Calculations on the initial uptake of MoO2Cl2 with no inhibitor on bare C54-TiSi2(001) vs. a-HfO2 (6.7 OH/nm²) (precursor gas at 10 Pa) with transition-state theory on optB88-vdW//r2SCAN+rVV10 (no better than guessing on published processes) (remark: r2SCAN+rVV10 missed its lab check on sticking probabilities; first steps on ideal surfaces, not a film's selectivity; one patch of a glass that a learned potential made; the slab has a lower form; this approach missed its lab check on selectivity; uptake on TiSi2(001) may be too high) yield a log₁₀ of the uptake selectivity ratio, TiSi2(001) over HfO2, at 250 °C of 0.0, a log₁₀ of the uptake selectivity ratio, TiSi2(001) over HfO2, at 400 °C of 0.0 and a log₁₀ of the uptake selectivity ratio, TiSi2(001) over HfO2, at 550 °C of 0.1.